DFT results

r2SCAN shifted to the HSE06 gap gives pyrite-type nickel diselenide (Pa-3) a direct contribution to the absorption coefficient at 589 nm of 25 per μm and a η<sub>max</sub> of an ideal 0.5 μm thick solar cell (direct transitions only) of 30.0 %.
r2SCAN gives NiPd2Te2 (Ibam) a Re ε<sub>r</sub> at 633 nm wavelength of -4.8 and an imaginary permittivity ε″ at 633 nm of 18.
r2SCAN gives intermetallic Rh<sub>3</sub>PtGa (C2/c) a volume per atom of 14.1 Å^3/atom.
r2SCAN predicts that Pd<sub>8</sub>Te<sub>2</sub>Se (C2/m) has an occupation n_4d per Pd atom of 9.3, an occupied Pd 4d band center relative to the Fermi level of -2.73 eV, an occupation n_5s per Te atom of 1.7, an occupied Te 5s band center relative to the Fermi level of -12.66 eV, an occupation n_5p per Te atom of 3.9 and an occupied Te 5p band center relative to the Fermi level of -5.09 eV.